HSE predicts that the cross-layer O_SeV_Se complex in suspended monolayer 2H-WSe₂ (remark: a lower bound, as the guest's own compounds aren't counted; not checked against measurements) has a neutral-state formation energy, W-rich, relative to O₂ gas for O of -0.57 eV and a neutral-state formation energy, Se-rich, relative to O₂ gas for O of 1.37 eV.
rev-vdW-DF2 gives titanium adatom on a free-standing trigonal-prismatic (2H) MoSe₂ monolayer (remark: not checked against measurements) a ΔH_f for q = 0 with hcp Ti as the reservoir of 1.93 eV.
rev-vdW-DF2 predicts that interstitial W inside the layer in free-standing monolayer WS2 (2H) under 2% biaxial compression (remark: the same atoms are lower as another defect; not checked against measurements) has a formation energy of the neutral defect relative to bulk bcc W of 6.09 eV, a neutral defect formation energy (W-rich) of 6.09 eV and a neutral defect formation energy (S-rich) of 8.54 eV.
rev-vdW-DF2 gives C on B's site beside a vacancy of N in free-standing monolayer h-BN (remark: a lower bound, as the guest's own compounds aren't counted; not checked against measurements) a neutral-defect formation energy (boron-rich, C from graphite) of 7.37 eV and a neutral-defect formation energy (nitrogen-rich, C from graphite) of 7.37 eV.
r2SCAN+rVV10 predicts that copper ad-atom on a free-standing InSe sheet one layer thick (remark: the same atoms are lower as another defect; not checked against measurements) has an E_form (neutral, fcc Cu reference) of 2.28 eV.
rev-vdW-DF2 gives Cd_Sn point defect in suspended monolayer 1T-SnS₂ (remark: a lower bound, as the guest's own compounds aren't counted; not checked against measurements) an E_form (neutral, Sn-rich, hcp Cd reservoir) of 1.77 eV and an E_form (neutral, S-rich, hcp Cd reservoir) of 0.66 eV.
rev-vdW-DF2 gives Rh on Mo's site in free-standing monolayer 2H-MoS2 (remark: not checked against measurements) a ΔE_f(q = 0) with μ_Rh from fcc Rh and μ_Mo from bcc Mo of 4.01 eV.
rev-vdW-DF2 gives Sb on Se's site in free-standing monolayer 1T-PtSe2 (remark: not checked against measurements) a neutral defect formation energy (solid antimony and solid selenium references) of 0.96 eV.
rev-vdW-DF2 gives oxygen ad-atom on a free-standing GaTe sheet one layer thick (remark: the same atoms are lower as another defect; not checked against measurements) a zero-charge defect formation energy, O₂ gas reservoir of -0.82 eV.
r2SCAN+rVV10 gives Cl_Se point defect in suspended monolayer 1T-ZrSe₂ (remark: depends on the cell's size; not checked against measurements) an E^f[D^0] with Cl₂ gas and solid Se as reservoirs of -0.85 eV.
r2SCAN+rVV10 gives Sb-for-Mo substitution in a freestanding 2H-phase MoTe₂ monolayer (remark: a lower bound, as the guest's own compounds aren't counted; not checked against measurements) a formation energy of the neutral defect (Mo-rich, Sb from solid Sb) of 3.45 eV and a formation energy of the neutral defect (Te-rich, Sb from solid Sb) of 2.79 eV.
r2SCAN+rVV10 gives N_S point defect in 1L Janus MoSSe (2H), free-standing (remark: not checked against measurements) a ΔH_f of the neutral defect from N₂ gas and α-S of 1.95 eV.
r2SCAN+rVV10 gives P on S's site in free-standing monolayer GaS (remark: a lower bound, as the guest's own compounds aren't counted; not checked against measurements) a formation energy of the neutral defect under Ga-rich conditions, with P from black P of 0.63 eV and a formation energy of the neutral defect under S-rich conditions, with P from black P of 2.09 eV.